DFT results

[r2SCAN meta-GGA] monoclinic SrSi(PO4)2 [C2/m, no. 12]: highest polar LO phonon frequency = 1268 cm⁻¹
[r2SCAN+SOC] triclinic Bi2O(SO4)2 [P-1, no. 2], p-type carriers (remark: The holes are so heavy that they may hop rather than move in bands, which the calculation assumes): thermoelectric power at 900 K and a carrier density of 1e+18 cm⁻³ = 806 μV/K, thermoelectric power at 900 K and a carrier density of 1e+19 cm⁻³ = 608 μV/K, thermoelectric power at 900 K and a carrier density of 1e+20 cm⁻³ = 410 μV/K, thermoelectric power at 900 K and a carrier density of 1e+21 cm⁻³ = 212 μV/K